First-principles data

According to PBE0-D3(BJ)//ωB97X-D3(BJ), the gas-phase formation of SiF3CH3 and CH4 from SiF2(CH3)2 and HF by protonolysis (remark: the same calculation in ωB97M-V missed its lab check on activation energies) has a ΔH‡(298 K) relative to separated reactants on the singlet surface of 125.6 kJ mol⁻¹.
According to r²SCAN with half a core hole, an O atom (neighbours Zn at 1.91 Å (which has 4 O), Zn at 1.98 Å (4 O), Zn at 1.98 Å (4 O), Zn at 2.04 Å (4 O)) in amorphous Ga-Zn oxide (Ga:Zn = 1:5) (defect-free, quenched sample 4, 1 eV broadening, energy scale calibrated to ZnO's measured peak) (remark: such values missed their lab check; a learned potential made the glass) has an O K-edge absorption onset at a cross section of 0.25 Mb of 531.62 eV, an O K-edge XAS centroid (528–548 eV) of 539.07 eV, a location of the 1st of 3 maxima in the O K-edge absorption cross-section of 534.0 eV, an absorption peak position E_peak at the O K edge (peak 2 of 3) of 539.7 eV and an energy of the 3rd of 3 peaks in the O K-edge XAS spectrum of 544.4 eV.
According to RPBE, interstitial B at the coincidence interface of Si-terminated CoSi2(111) with N-terminated wurtzite AlN(000-1) (interfacial solute density of one atom per 1.10 nm², 9:13 surface cells in coincidence at 13.9°, AlN side strained by 0.7% and 0.7%) (remark: the same calculation in r2SCAN missed its lab check; an idealized interface, with no sites tried inside the AlN; it's nearly two separate defects in one place; may depend strongly on the coverage; on the faces it's nearly two separate defects; the conductor would break within itself first) has a Δ(2γ_int) per solute atom in the Rice-Wang model, solute on the CoSi2 fracture surface (negative = embrittling) of 0.30 eV.
At the DFT-PBEsol level, a single Ni adatom at a B step (with a triangular microfacet) of Ru(0001) (remark: the same calculation in r2SCAN+rVV10 missed its lab check on barriers) shows a hopping activation energy on the upper side of the step, on the terrace of 0.303 eV, a migration barrier along the step bottom, by hopping of 0.520 eV, a step-descent barrier by hopping, from the upper step edge of 0.565 eV, a Schwoebel barrier for hopping over the step edge (descent saddle less terrace saddle) of 0.383 eV, an Eex for descent of the step (from the upper edge) of 1.006 eV and an Ehrlich-Schwoebel (ES) barrier, exchange mechanism, as descent saddle minus terrace saddle of 0.825 eV.
At the DFT-r2SCAN level, an O atom (bonded to 2 Ga; 3.53 Å from the defect) at interstitial H (charge -1; as a hydroxyl; nearest metals Ga at 2.4 Å, In at 2.7 Å, Ga at 3.0 Å, Ga at 3.3 Å and Ga at 3.4 Å) in amorphous 1:4:1 indium-gallium-zinc oxide (remark: not checked against measurements; a learned potential made the glass; metals trap two of the electrons, and in HSE06 such forms are almost never as stable as charge +1; includes a lasting rearrangement of the glass; without the cell's charged background, about 0.2 eV higher per unit of positive charge; with the core hole its sign may differ) shows an initial-state O 1s core-level binding energy shift relative to the O average in the defect-free film of -0.18 eV and a defect-induced initial-state shift in the O 1s binding energy of the same atom of -0.06 eV.
According to DFT-r2SCAN, the (Fe_Ga–F_i) defect complex in wurtzite GaN (N↑ − N↓ equivalent to 4 μB at q = 0 and 5 μB at q = -1) (remark: the same atoms are lower as another defect; this method missed its lab check) has a (1-/0) level relative to the valence band maximum of 0.98 eV and a (1-/0) level's depth below the conduction band minimum of 1.38 eV.
According to r²SCAN with semicore states, an O atom (bonded to 3 Ga at 1.82 to 1.93 Å) (the higher in coupling of 2 such) in Ga-Zn-O in the amorphous phase (Ga:Zn at. ratio 5:1) (pristine, quenched model 3) (remark: such values missed their lab check; a learned potential made the glass) has a ¹⁷O C_Q of 5.72 MHz.
According to PBEsol ΔSCF on r²SCAN+rVV10 geometries, a C atom (in C8H19N2OW; bonded to 3 H and C; one of 6 alike) of the adsorbed product of the step O-W(NtBu)2(NMe2)* + H2O → O-W(NtBu)2(OH)* + HNMe2 (earlier: W(NtBu)2(NMe2)2 binds at O-H and loses NMe2 as HNMe2) on amorphous InGaZnO4 with 6.9 OH per nm² (coverage 0.86 per nm²) (remark: not checked against measurements; one small patch, and a learned potential made the glass; the surface is metastable, as it has a lower form; the product may have lower forms) has a core-level C 1s binding-energy shift (relative to C bonded to 3 H and C in gaseous W(NtBu)2(NMe2)2) of -0.39 eV.
At the LAK ΔSCF on r²SCAN geometries level, a Ga atom (with a share of the trapped electrons; neighbours O at 1.89, 1.89 and 1.93 Å; H at 2.02 Å; nearest metal In at 2.70 Å; 1.59 Å from the defect) at an O vacancy holding one H (charge -1; as H on metal; the missing O was bonded to 1 In and 2 Ga; nearest metals Ga at 1.6 Å, Ga at 2.0 Å, In at 2.2 Å, Ga at 3.3 Å and Ga at 3.3 Å) in In-Ga-O in the amorphous phase (In:Ga at. ratio 1:5) (remark: not checked against measurements; a learned potential made the glass; metals trap two of the electrons, and in HSE06 such forms are almost never as stable as charge +1; without the cell's charged background, about 0.2 eV higher per unit of positive charge) shows a Ga 2p chemical shift in binding energy, referenced to the average of all Ga sites in the defect-free film of -0.33 eV.
According to rev-vdW-DF2, Ta substitutional at the S site of freestanding single-layer 2H-WS2 (remark: a lower bound, as the guest's own compounds aren't counted; not checked against measurements) has a formation energy at q = 0 under tungsten-rich conditions with body-centered cubic tantalum as the Ta source of 4.09 eV and a formation energy at q = 0 under sulfur-rich conditions with body-centered cubic tantalum as the Ta source of 5.33 eV.
According to harmonic transition-state theory on rev-vdW-DF2, the reaction Ni(dmap)2* → Ni(CH3N(CH3)CH2C(CH3)O)(dmap)* + H* on Al/Ni-terminated NiAl(110) precovered with 4.9 Al(CH3) per nm² (1.64 nm² cell, dmap: 1-dimethylamino-2-propoxide) (remark: this method missed its lab check on clean surfaces' barriers; close to its periodic image, so may depend on the cell's size; the barrier may be too high, as the path starts above the reactants' lowest state) has a log₁₀(k_−1/s⁻¹), reverse step, per site with θ = 1 for each reacting adsorbate, T = 300 °C of 8.8.
At the r²SCAN+rVV10 level, a surface O atom (bonded to H and In, and to Ga of the adsorbate; 0.7 Å above the adsorbate-free surface's top heavy atom) beside the adsorbed product of the step O-H* + GaMe3 → O-GaMe2* + CH4 on hydroxylated (111) surface of bixbyite-type In2O3 with a bridging OH coverage of 3.4 nm⁻² (adsorbed at an areal density of 0.56/nm²) (remark: the product may have lower forms) shows a r(O-H) of 0.96 Å, a r(O-In) of 2.18 Å and a bond length between surface O and adsorbate Ga of 1.98 Å.
According to RPBE//rev-vdW-DF2, the reaction SiH4* → SiH3* + H* on Si-terminated Mo3Si(110) precovered with 3.7 N(CH3)2 per nm² (1.35 nm² cell) (remark: not checked against measurements; the layer rearranges into a higher form than its reference, and a lower one may exist; the search may have missed a lower arrangement of the layer) has a reaction energy with each species adsorbed separately of 0.63 eV.
At the HSE06 on r²SCAN geometries level, an O atom (bonded to 1 In, 1 Ga and 2 Zn; 2.60 Å from the defect) at an O vacancy (charge +2; the missing O was bonded to 1 In and 3 Zn; nearest metals Zn at 2.0 Å, Zn at 2.0 Å, In at 2.4 Å, Zn at 2.5 Å and Zn at 2.9 Å) in amorphous 1:3:6 indium-gallium-zinc oxide (remark: such values missed their lab check; a learned potential made the glass) shows a ¹⁷O C_Q of -2.30 MHz.
According to DD-RSH-CAM, a W_Sc center in cubic Sc2O3 (Ia-3) (substitutional site 8a, coordination number 6 with O ligands, mean bond length at the site 2.12 Å) (remark: spin-orbit coupling matters here, and is left out; less sure for a partly filled d or f shell; a charge may not be stable; the host's gap may be too wide) has a (3-/1-) level relative to the valence band maximum of 7.07 eV and a (3-/1-) level's depth below the conduction band minimum of 0.21 eV.
According to rev-vdW-DF2, (CH3)2NNH2* → CH3N(CH2)NH2* + H* on Cp-precovered Mo(110) (2.3 Cp/nm²) (periodic surface cell of 1.75 square nanometres) (remark: this method missed its lab check on clean surfaces' barriers; any barrier to entering the layer is left out) has an energy of the activated complex relative to the reactant in the gas phase of -0.72 eV.
According to RPBE on rescaled rev-vdW-DF2 geometries, the TiN(100) surface with one top-plane N atom replaced by Rh (off-site relaxation of Rh) (remark: the same calculation in rev-vdW-DF2 missed its lab check on pure metals) has a substitutional energy of Rh in place of N (Rh from bulk Rh, N to NH3 gas − 3/2 H2) of 1.51 eV and an E_segr from a like site at 4.3 Å depth to this site (negative if exothermic) of -3.89 eV.
According to rev-vdW-DF2, the band of the Hf-N stretch of NH2 bonded to two Hf (one mode per cell) at the reacting site after the step N-H* + MoO2Cl2 → N-MoO2Cl* + HCl on m-HfO2(001), aminated, with bridging NH2 and bridging OH densities of 3.8 and 3.8 per nm² respectively (slab model with a cell area of 1.1 nm²) (remark: such values missed their lab check in r2SCAN+rVV10; the product may have lower forms; less sure, as it couples to atoms that were held) has a harmonic wavenumber of 490 cm^-1.
At the optB86b-vdW on r²SCAN geometries level, vacancy-mediated beryllium diffusion in TiAlN2 (I4_1/amd) (atomically ordered alloy, impurity substituting for nitrogen and paired with a vacant nitrogen site) (remark: not checked against measurements) shows a solute–vacancy binding enthalpy at 0 K (positive when the pair is bound) of 0.52 eV.
According to rev-vdW-DF2, CH3 adsorbed on Al-terminated γ-TiAl(110) precovered with 10.2 CH3 per nm² (1.37 nm² cell) (remark: the surface itself rearranges; the layer rearranges into a lower form than its reference; the layer has a lower arrangement that the search missed; may include a further rebuilding of the surface) has a shortest C-Al distance (adsorbate C, surface Al) of 2.02 Å and an intramolecular C–H bond length of the adsorbed species of 1.10 Å.
According to DFT-r2SCAN, the (Ga_Al–V_Al) defect complex in wurtzite AlN (P6_3mc) (in the q = -3 charge state) (remark: such values missed their lab check) has an initial-state shift in N 1s core-electron binding energy (ΔCEBE) from its perfect-crystal value, for a single atom 1.3 Å from the defect center of -2.62 eV, an initial-state shift in N 1s core-electron binding energy (ΔCEBE) from its perfect-crystal value, for a single atom 2.1 Å from the defect center of -1.26 eV, an initial-state N 1s core-level shift (CLS) in binding energy vs. pristine bulk, mean over 2 atoms 2.6 Å from the defect centre of -2.94 eV, an initial-state N 1s core-level shift (CLS) in binding energy vs. pristine bulk, mean over 2 atoms 3.1 Å from the defect centre of -1.12 eV and an initial-state shift in N 1s core-electron binding energy (ΔCEBE) from its perfect-crystal value, for a single atom 3.7 Å from the defect center of -2.50 eV.
At the HSE06 on r²SCAN geometries level, Cu substituting for Al at the Al core of a 30° Shockley partial in AlSb (F-43m) (Burgers vector 1/6⟨112⟩, line along ⟨110⟩, glide plane (111), core structure: glide set, with its core atoms paired along the line, one defect per 17.5 Å of line) (remark: not checked against measurements) shows a (-1/-2) transition level above the bulk valence band maximum for the defect in bulk material of 0.56 eV.
At the HSE06 ΔSCF on r²SCAN geometries level, Mg on Ga's site next to Si on Ga's site in zinc-blende GaAs (F-43m) (charge 0, atom: As with 1 Si at 2.35 Å, 2 Ga at 2.46 Å and 1 Mg at 2.57 Å, 2.4 Å from the defect) (remark: such values missed their lab check; one k-point can split like atoms by about 0.3 eV) shows a binding-energy shift of the As 3d photoemission peak from its position in the defect-free material of -0.02 eV.
At the r²SCAN on r²SCAN+rVV10 geometries level, a free-standing (-111) film of 6 cation layers cut from monoclinic (P21/c) ZrO2 (with 2 H2O taken up on each face, doped with 1 Ti for Zr per 44 Å² cell, dopants in the second cation layer) (remark: not checked against measurements; sensitive to the arrangement of H) shows an E_vac offset change vs. undoped film (dopant-side face − far face) of 0.19 eV.